Task: estimate the HSE06 + spin-orbit coupling result for ordered AgIn0.5Ga0.5Se2 [I-4].
Answer: thermopower of the undoped material at 600 K assuming DOS-proportional scattering -964 μV/K and thermopower of the undoped material at 900 K assuming DOS-proportional scattering -637 μV/K

Task: estimate the HSE06 + spin-orbit coupling result for CsCl-type LiAg.
Answer: thermopower of the undoped material at 300 K assuming DOS-proportional scattering 0 μV/K, thermopower of the undoped material at 600 K assuming DOS-proportional scattering 1 μV/K and thermopower of the undoped material at 900 K assuming DOS-proportional scattering 2 μV/K

Task: estimate the HSE06 + spin-orbit coupling result for ScSb3S6 [P2_1/m].
Answer: thermopower of the undoped material at 900 K assuming DOS-proportional scattering -322 μV/K

Task: estimate the HSE06 + spin-orbit coupling result for Ta2PdS6 [C2/m].
Answer: thermopower of the undoped material at 300 K assuming DOS-proportional scattering 480 μV/K, thermopower of the undoped material at 600 K assuming DOS-proportional scattering 238 μV/K and thermopower of the undoped material at 900 K assuming DOS-proportional scattering 161 μV/K

Task: estimate the r2SCAN + spin-orbit coupling result for AgCd2InSe4 [I-42m] (remark: The undoped crystal's own electrons and holes change the coefficient by 10 μV/K or more up to 10¹⁹ per cm³ at 900 K, and the second set's often at heavier doping and lower temperature too. Those values hang on the gap, and on giving electrons and holes the same relaxation time. r2SCAN usually makes a gap too narrow. HSE06 gives these bands a gap of 1.13 eV).
Answer: thermopower of the undoped material at 600 K assuming DOS-proportional scattering -518 μV/K and thermopower of the undoped material at 900 K assuming DOS-proportional scattering -331 μV/K

Task: estimate the r2SCAN + spin-orbit coupling result for YRh3C [Pm-3m] (remark: The undoped crystal's own electrons and holes change the coefficient by 10 μV/K or more up to 10²⁰ per cm³ at 300 K, up to 10²¹ at 600 K and up to 10²¹ at 900 K, and the second set's often at heavier doping and lower temperature too. Those values, of which some even have their sign reversed, hang on the overlap, and on giving electrons and holes the same relaxation time. r2SCAN can close a real gap. HSE06 gives these bands no gap).
Answer: thermopower of the undoped material at 300 K assuming DOS-proportional scattering 11 μV/K, thermopower of the undoped material at 600 K assuming DOS-proportional scattering 29 μV/K and thermopower of the undoped material at 900 K assuming DOS-proportional scattering 24 μV/K

Q: What does r2SCAN + spin-orbit coupling give for BaAu2Te2 [I41/amd]?
A: The thermopower of the undoped material at 600 K assuming DOS-proportional scattering is -685 μV/K and the thermopower of the undoped material at 900 K assuming DOS-proportional scattering is -526 μV/K.

Q: What does HSE06 + spin-orbit coupling give for La3WN5 [I4/mcm]?
A: The thermopower of the undoped material at 900 K assuming DOS-proportional scattering is 167 μV/K.

Q: What does r2SCAN + spin-orbit coupling give for Ga2Te3 [Imm2] (remark: The undoped crystal's own electrons and holes change the coefficient by 10 μV/K or more up to 10¹⁸ per cm³ at 600 K and up to 10¹⁹ at 900 K, and the second set's often at heavier doping and lower temperature too. Those values, of which some even have their sign reversed, hang on the gap, and on giving electrons and holes the same relaxation time. r2SCAN usually makes a gap too narrow. HSE06 gives these bands a gap of 0.92 eV)?
A: The thermopower of the undoped material at 300 K assuming DOS-proportional scattering is -605 μV/K, the thermopower of the undoped material at 600 K assuming DOS-proportional scattering is -242 μV/K and the thermopower of the undoped material at 900 K assuming DOS-proportional scattering is -125 μV/K.

Task: estimate the HSE06 + spin-orbit coupling result for MgGeP2 [P-4m2].
Answer: thermopower of the undoped material at 600 K assuming DOS-proportional scattering -848 μV/K and thermopower of the undoped material at 900 K assuming DOS-proportional scattering -569 μV/K

Task: estimate the r2SCAN + spin-orbit coupling result for KHgF3 [Pm-3m] (remark: The undoped crystal's own electrons and holes change the coefficient by 10 μV/K or more up to 10¹⁸ per cm³ at 900 K, and the second set's often at heavier doping and lower temperature too. Those values hang on the gap, and on giving electrons and holes the same relaxation time. r2SCAN usually makes a gap too narrow. HSE06 gives these bands a gap of 2.16 eV).
Answer: thermopower of the undoped material at 600 K assuming DOS-proportional scattering -777 μV/K and thermopower of the undoped material at 900 K assuming DOS-proportional scattering -522 μV/K

Task: estimate the r2SCAN + spin-orbit coupling result for PdSb2F12 [P-1] (remark: The undoped crystal's own electrons and holes change the coefficient by 10 μV/K or more up to 10¹⁹ per cm³ at 600 K and up to 10²⁰ at 900 K, and the second set's often at heavier doping and lower temperature too. Those values, of which some even have their sign reversed, hang on the gap, and on giving electrons and holes the same relaxation time. r2SCAN usually makes a gap too narrow. HSE06 gives these bands a gap of 2.87 eV; The holes are so heavy that they may hop rather than move in bands, which the calculation assumes).
Answer: thermopower of the undoped material at 600 K assuming DOS-proportional scattering -720 μV/K and thermopower of the undoped material at 900 K assuming DOS-proportional scattering -510 μV/K

Task: estimate the HSE06 + spin-orbit coupling result for AgInSe2 [Pna21].
Answer: thermopower of the undoped material at 600 K assuming DOS-proportional scattering -832 μV/K and thermopower of the undoped material at 900 K assuming DOS-proportional scattering -548 μV/K

Task: estimate the r2SCAN + spin-orbit coupling result for La2ZrS5 [Pnma].
Answer: thermopower of the undoped material at 900 K assuming DOS-proportional scattering 120 μV/K

Q: What does HSE06 + spin-orbit coupling give for LiGe [I4_1/a]?
A: The thermopower of the undoped material at 300 K assuming DOS-proportional scattering is 24 μV/K, the thermopower of the undoped material at 600 K assuming DOS-proportional scattering is 47 μV/K and the thermopower of the undoped material at 900 K assuming DOS-proportional scattering is 50 μV/K.

Q: What does r2SCAN + spin-orbit coupling give for Ba2AuN [R-3m] (remark: The undoped crystal's own electrons and holes change the coefficient by 10 μV/K or more up to 10¹⁸ per cm³ at 600 K and up to 10¹⁹ at 900 K, and the second set's often at heavier doping and lower temperature too. Those values, of which some even have their sign reversed, hang on the gap, and on giving electrons and holes the same relaxation time. r2SCAN usually makes a gap too narrow. HSE06 gives these bands a gap of 0.93 eV)?
A: The thermopower of the undoped material at 600 K assuming DOS-proportional scattering is -545 μV/K and the thermopower of the undoped material at 900 K assuming DOS-proportional scattering is -367 μV/K.

Q: What does HSE06 + spin-orbit coupling give for AgGaTeS [Cc]?
A: The thermopower of the undoped material at 900 K assuming DOS-proportional scattering is -880 μV/K.

Q: What does r2SCAN + spin-orbit coupling give for TeSe4 [Cc] (remark: The undoped crystal's own electrons and holes change the coefficient by 10 μV/K or more up to 10¹⁸ per cm³ at 600 K and up to 10¹⁹ at 900 K, and the second set's often at heavier doping and lower temperature too. Those values hang on the gap, and on giving electrons and holes the same relaxation time. r2SCAN usually makes a gap too narrow. HSE06 gives these bands a gap of 1.09 eV)?
A: The thermopower of the undoped material at 600 K assuming DOS-proportional scattering is 398 μV/K and the thermopower of the undoped material at 900 K assuming DOS-proportional scattering is 312 μV/K.

Q: What does HSE06 + spin-orbit coupling give for Sr4Bi2S [Cmce]?
A: The thermopower of the undoped material at 300 K assuming DOS-proportional scattering is -965 μV/K, the thermopower of the undoped material at 600 K assuming DOS-proportional scattering is -527 μV/K and the thermopower of the undoped material at 900 K assuming DOS-proportional scattering is -357 μV/K.

Q: What does r2SCAN + spin-orbit coupling give for NbOI3 [C2] (remark: The undoped crystal's own electrons and holes change the coefficient by 10 μV/K or more up to 10¹⁹ per cm³ at 900 K, and the second set's often at heavier doping and lower temperature too. Those values hang on the gap, and on giving electrons and holes the same relaxation time. r2SCAN usually makes a gap too narrow. HSE06 gives these bands a gap of 1.42 eV)?
A: The thermopower of the undoped material at 600 K assuming DOS-proportional scattering is 783 μV/K and the thermopower of the undoped material at 900 K assuming DOS-proportional scattering is 547 μV/K.

Q: What does HSE06 + spin-orbit coupling give for SrSn3Se4 [Pm]?
A: The thermopower of the undoped material at 600 K assuming DOS-proportional scattering is 193 μV/K and the thermopower of the undoped material at 900 K assuming DOS-proportional scattering is 179 μV/K.

Q: What does HSE06 + spin-orbit coupling give for Y2ScIn3Te6 [C2/m]?
A: The thermopower of the undoped material at 300 K assuming DOS-proportional scattering is 73 μV/K, the thermopower of the undoped material at 600 K assuming DOS-proportional scattering is 69 μV/K and the thermopower of the undoped material at 900 K assuming DOS-proportional scattering is 65 μV/K.

Task: estimate the r2SCAN + spin-orbit coupling result for Cd2ZnSe3 [Imm2].
Answer: thermopower of the undoped material at 600 K assuming DOS-proportional scattering -949 μV/K and thermopower of the undoped material at 900 K assuming DOS-proportional scattering -628 μV/K

Task: estimate the r2SCAN + spin-orbit coupling result for LiPrGe [P-62m] (remark: The undoped crystal's own electrons and holes change the coefficient by 10 μV/K or more up to 10²⁰ per cm³ at 300 K, up to 10²⁰ at 600 K and up to 10²¹ at 900 K, and the second set's often at heavier doping and lower temperature too. Those values, of which some even have their sign reversed, hang on the overlap, and on giving electrons and holes the same relaxation time. r2SCAN can close a real gap. In the DFT code and without spin-orbit coupling, HSE06 gives these bands no gap).
Answer: thermopower of the undoped material at 300 K assuming DOS-proportional scattering -58 μV/K, thermopower of the undoped material at 600 K assuming DOS-proportional scattering -48 μV/K and thermopower of the undoped material at 900 K assuming DOS-proportional scattering -40 μV/K